First-principles data

According to one-shot HSE06 on r2SCAN+rVV10 orbitals and geometries, a freestanding (111)-oriented Hf0.5Zr0.5O2 thin film 5 cation layers thick, cut from the ferroelectric orthorhombic Pca2_1 phase (alternating hafnium and zirconium planes, polar along c, oxygen atoms added in peroxide form, 4 for every 45 Å² of each face) (remark: not checked against measurements; the k-mesh can miss a band edge) has an electron affinity (EA) based on the bulk conduction band edge, on the face with positive polarisation charge of 2.47 eV and an electron affinity χ of the negatively poled surface, referenced to the bulk conduction band minimum of 3.60 eV.
At the one-shot HSE06 on r2SCAN+rVV10 orbitals and geometries level, a free-standing (001) slab of nonpolar orthorhombic (Pbcn) ZrO2 with 6 cation layers (orientation given for a 5.0 × 5.6 × 5.2 Å bulk cell, each surface carrying 1 adsorbed H2O per 28 Å²) (remark: not checked against measurements; the Pbcn crystal isn't quite a minimum; it may have no barrier to the lower form; sensitive to the arrangement of H; only metastable; the k-mesh can miss a band edge) shows an EA (bulk band edge, mean of both faces) of 1.00 eV.